When a near-interface trivalent carbon defect (C in place of a top-layer Si, bound to three C) in model 4 of the polar-face SiO₂/4H-SiC stack (0.9 Å into the 4H-SiC from interface 1, the Si face, (0001), of 4H-SiC against SiO2, total charge +1, reaction: C-H + H on an anion → bare C + H2) is calculated with DFT (r2SCAN) (remark: one path at one site in one model; the same calculation in HSE06 missed its lab check), the energy of the transition state relative to the neutral dangling bond alone, H2 in the gas and a hole at the valence edge of 4H-SiC is 0.00 eV and the energy of the final state relative to the neutral dangling bond alone, H2 in the gas and a hole at the valence edge of 4H-SiC is -0.99 eV.

When a C dangling bond (backed by three Si) near the interface of Al2O3 on 4H-SiC(0001) (1.0 Å into the 4H-SiC from interface 2, the C face, (000-1), of 4H-SiC against Al2O3, total charge +1, reaction: among the atoms of C-H + H on an anion, a step that breaks C-H, O-Al and O-H and forms C-H, O-H and Al-O) is calculated with hybrid DFT (HSE06) (remark: one path at one site in one model; a more direct path may be much lower; not checked against measurements), the energy of the transition state relative to the neutral dangling bond alone, H2 in the gas and a hole at the valence edge of 4H-SiC is -1.22 eV.